| Compound | Space group | Functional | Result |
|---|---|---|---|
| Sr$_{3}$Cr(BO$_{3}$)$_{3}$ | R$\bar{3}$ | r2SCAN+U | V$_{zz}$ at the Sr nucleus -5.53 ×10²¹ V/m²; Sr-site field-gradient asymmetry parameter 0.23; Sr NQCC (absolute value) 40.8 MHz; highest Sr NQR frequency 6.77 MHz; V$_{zz}$ at the B nucleus 2.75 ×10²¹ V/m²; B-site field-gradient asymmetry parameter 0.16 |
| Zr8CoNi2 | I4/mmm | r²SCAN | V$_{zz}$ at the Co nucleus -0.54 ×10²¹ V/m²; Co-site field-gradient asymmetry parameter 0.83; Co NQCC (absolute value) 5.48 MHz; highest Co NQR frequency 1.09 MHz; V$_{zz}$ at the Ni nucleus -1.81 ×10²¹ V/m²; Ni-site field-gradient asymmetry parameter 0.01 |